Task: estimate the HSE06 result for substitutional La on the Zr site (La(Zr)) in ZrHfO4 (Pc) (total spin moment of 3 μB in the +2 charge state and 2 μB in the +1 charge state) (remark: the same atoms are lower as another defect; the spin is unsure; from an extrapolated curve; such values missed their lab check).
Answer: relaxation energy (charge +2, from the geometry of charge +1) 1.07 eV and Huang Rhys factor (charge +2, from the geometry of charge +1) 31

Q: What does rev-vdW-DF2 give for subsurface interstitial C under the Si-terminated MnP-type RhSi(011) surface (with b < a < c, C loading of 1.3 atoms/nm², energetically preferred site down to 2.15 Å beneath the surface)?
A: The vibrational frequency of C in the fixed host (lowest of three modes) is 531 cm⁻¹, the vibrational frequency of C in the fixed host (middle of three modes) is 613 cm⁻¹ and the vibrational frequency of C in the fixed host (highest of three modes) is 762 cm⁻¹.

Q: What does RPBE give for Ru at the Σ5 (210)[001] symmetric tilt grain boundary in bcc W (one solute atom per 0.90 nm²) (remark: only its sign in r2SCAN was checked against measurements)?
A: The Rice-Wang change in the work of separation per solute atom (negative if embrittling) (solute left where the cleavage finds it) is -0.32 eV.

Task: estimate the r2SCAN-D4/SMD//B3LYP-D4 result for the aqueous cleavage of the Si-O bond of Si(OH)2-O in the ring Si(OH)2O(SiH2O)3 (a cluster model of SiO2) by HF2⁻ with NH4⁺ (associative mechanism, 3 additional explicit waters, preformed etchant complex at 1 mol/L) (remark: this method missed its lab check).
Answer: Gibbs energy barrier at 25 °C (largest rise from the reactants or any minimum reached first) 39.7 kJ/mol and log10 of the Eyring rate per bond in s⁻¹ (25 °C, 1 mol/L of preassociated etchant) 5.8